We ran HSE on the Zr–Zr complex (Zr_Al–Zr_Al) in AlN (charge +1, spin 1/2, about Cs symmetry, nucleus: Al with 4 N at 1.86 to 1.90 Å, 3.15 Å from the atom with the most spin, mean of 2 alike) (remark: the isotropic part lacks core polarization) and found that its principal ²⁷Al hyperfine value (smallest in size) is 12.4 MHz, its principal ²⁷Al hyperfine value (middle in size) is 12.6 MHz and its principal ²⁷Al hyperfine value (largest in size) is 14.8 MHz.
When Hf on Al's site next to Si on Al's site in theta-Al2O3 [C2/m] (charge +1, spin 1/2, on the Al site with 4 O at a mean 1.77 Å and the Al site with 6 O at a mean 1.93 Å, about Cs symmetry, nucleus: Al with 6 O at 1.81 to 2.00 Å, 3.05 Å from the atom with the most spin, mean of 2 alike) is calculated with HSE (remark: this charge is never the stable one; the isotropic part lacks core polarization), the principal ²⁷Al hyperfine value (smallest in size) is 62.5 MHz, the principal ²⁷Al hyperfine value (middle in size) is 62.9 MHz and the principal ²⁷Al hyperfine value (largest in size) is 67.9 MHz.
We ran HSE on the B–Al complex (B_C–Al_Si) in 3C-SiC (3C polytype, charge -1, spin 1/2, about C3v symmetry, nucleus: Al with 3 C at 1.96 Å and 1 B at 2.13 Å, part of the defect, 2.13 Å from the atom with the most spin) (remark: the isotropic part lacks core polarization) and found that its principal ²⁷Al hyperfine value (smallest in size) is 47.3 MHz, its principal ²⁷Al hyperfine value (middle in size) is 47.3 MHz and its principal ²⁷Al hyperfine value (largest in size) is 134 MHz.
When the Al–Al complex (Al_Zr–Al_Zr) in HfZrO₄ [Pc] (polar orthorhombic phase, Hf and Zr in alternate (001) planes, charge -1, spin 1/2, about C1 symmetry, nucleus: Al with 6 O at 1.87 to 2.04 Å, part of the defect, 1.87 Å from the atom with the most spin) is calculated with HSE (remark: this charge is never the stable one; the isotropic part lacks core polarization), the principal ²⁷Al hyperfine value (smallest in size) is -27.0 MHz, the principal ²⁷Al hyperfine value (middle in size) is -30.9 MHz and the principal ²⁷Al hyperfine value (largest in size) is -31.2 MHz.